DFT results

According to rev-vdW-DF2, tBuCOOH adsorbed on TiN(111), with a full layer of O in the places of the next N (1.08 intact molecules per nm²) (remark: an idealized termination; at best metastable, as a reacted form is lower in r2SCAN+rVV10; a bond of the surface opens) has a shortest adsorbate–surface O–Ti distance of 1.99 Å. At the r2SCAN+rVV10 level, iPrOH adsorbed on fluorinated rutile TiO2(110), with 5.2 terminal F and 5.2 bridging F per nm² (0.87 intact molecules per nm²) (remark: the surface is metastable, as it has a lower form) shows a shortest adsorbate–surface O–Ti distance of 2.18 Å, a length of the shortest O-H···F H-bond, measured from the adsorbate H atom to the acceptor of 1.70 Å, a largest Δr(C–O) upon adsorption of 0.034 Å and a largest Δr(O–H) upon adsorption of 0.020 Å. According to rev-vdW-DF2, H2O adsorbed on C49 TiSi2(021) with Si termination (a < c < b setting) has a shortest O-Ti distance (adsorbate O, surface Ti) of 2.37 Å and a d_O–H of the adsorbed species of 0.98 Å.